Simulation summary

Task: estimate the transition-state theory on optB88-vdW//r²SCAN+rVV10 result for the reaction MoOCl4 → MoOCl3* + Cl* at a full inhibitor layer of butanal (bound by butanal → C4H7O* + ½ H2; 5.6 per nm²), less one molecule per cell, on clean TiN (100) facet (supercell area 1.78 nm², p_gas = 10 Pa) (remark: not checked against measurements; from a constrained structure, not a true saddle; its electronic state is in doubt; other bonds change too; the adsorbed precursor is ionized, so this holds only at about one per cell; with estimated vibrations).
Answer: log10 of the net rate per site in s⁻¹ at 250 °C, ignoring competing reactions 4.2, log10 of the net rate per site in s⁻¹ at 400 °C, ignoring competing reactions 4.1 and log10 of the net rate per site in s⁻¹ at 550 °C, ignoring competing reactions 2.0

Q: What does transition-state theory on ωB97M-V//r²SCAN+rVV10 give for the reaction CoCp(CO)2 → Co(C5H5)(CO)* + CO (CoCp(CO)2 = dicarbonyl(cyclopentadienyl)cobalt) on methyl-functionalized amorphous SiO2 (model of SiOCH) with 2.8 Si-CH3/nm² and 1.4 OH/nm² (supercell area 1.45 nm², p_gas = 10 Pa) (remark: r2SCAN+rVV10 missed its lab check on sticking probabilities; one patch of a glass that a learned potential made; the slab may have a lower form; with estimated vibrations)?
A: The log10 of the net rate per site in s⁻¹ at 150 °C, ignoring competing reactions is -13.3, the log10 of the net rate per site in s⁻¹ at 250 °C, ignoring competing reactions is -10.9, the log10 of the net rate per site in s⁻¹ at 350 °C, ignoring competing reactions is -9.2 and the log10 of the net rate per site in s⁻¹ at 450 °C, ignoring competing reactions is -8.0.